DFT results

We ran r2SCAN on r2SCAN+rVV10 geometries on a free-standing (100) film of 6 cation layers cut from polar orthorhombic (Pca21) Hf0.5Zr0.5O2 (polar axis c, Hf and Zr in alternate planes, 1×2 cell, bare, doped with 2 N for O and 1 O vacancy per 51 Å² cell, dopants in the second cation layer at the face with the lower vacuum level before doping) (remark: the same calculation in r2SCAN+rVV10 missed its lab check; the doped film is only metastable with the dopants in the middle) and found that its segregation energy from the film's middle (negative if favorable) is -0.186 eV per N.
We ran r2SCAN+rVV10 on a freestanding (100)-oriented HfO$_2$ thin film 6 cation layers thick, cut from the ferroelectric orthorhombic Pca2_1 phase (polar axis c, 1×2 cell, bare, doped with 2 N for O and 1 O vacancy per 51 Å² cell, dopants in the second cation layer) (remark: this method missed its lab check; the doped film is only metastable with the dopants in the middle) and found that its segregation energy from the film's middle (negative if favorable) is -0.270 eV per N.
We ran r2SCAN+rVV10 on a freestanding (001)-oriented ZrO$_2$ thin film 6 cation layers thick, cut from the ferroelectric orthorhombic Pca2_1 phase (polar axis c, 1×2 cell, with 2 × (OH⁻ added on the positive face and H⁺ added on the negative face), doped with 2 N for O and 1 O vacancy per 53 Å² cell, dopants in the outermost cation layer at the polarization's positive face) (remark: this method missed its lab check; includes a lasting rearrangement of the host; the doped film is only metastable with the dopants in the middle) and found that its segregation energy from the film's middle (negative if favorable) is -1.019 eV per N.